Crystal & System & Functional & Remark & Result \\
\hline
reaction CH$_{3}$OH* + Cl* → CH$_{3}$O* + HCl* on Mo(321) precovered with 7.2 Cl per nm² & periodic surface cell of 1.11 square nanometres & r2SCAN+rVV10//rev-vdW-DF2 & the same calculation in rev-vdW-DF2 missed its lab check on clean surfaces' barriers; the barrier may be too high, as the path starts above the reactants' lowest state & activation barrier from reactants adsorbed at infinite separation 1.18 eV; activation barrier for the back reaction starting from separately adsorbed products 0.23 eV \\
the reaction Ir(CH2CHCH2)3* + O* → Ir(CH2CHCH2)2(CH2CHCH)* + OH* on Ir(111) precovered with 7.4 O per nm² & 1.61 nm² cell & r2SCAN+rVV10//rev-vdW-DF2 & the same calculation in rev-vdW-DF2 missed its lab check on clean surfaces' barriers; the barrier may be far too high, as the path may not begin at the reactant's lowest pose & activation barrier from reactants adsorbed at infinite separation 1.35 eV \\
the reaction AlCl3* + CuCl* → AlCl4* + Cu* on Al/Cu-terminated η2-CuAl(001) (axes b < c < a) & - & optB88-vdW//rev-vdW-DF2 & the same calculation in rev-vdW-DF2 missed its lab check; only an estimate, as no saddle converged; further bonds break past the saddle & activation barrier from reactants adsorbed at infinite separation 0.57 eV \\
the reaction ZrF4* + H* → ZrF3* + HF* on Al-terminated D023-ZrAl3(110) & - & r2SCAN+rVV10//rev-vdW-DF2 & the same calculation in rev-vdW-DF2 missed its lab check; a lower minimum lies just before the saddle & activation barrier from reactants adsorbed at infinite separation 3.34 eV \\